- CaNi₂InZn₂ [#164]: MACE-MPA-0 (machine-learned potential) formation enthalpy -0.2 eV per atom
- MnCoNi₄ [#25]: r2SCAN volume 11 Å3/atom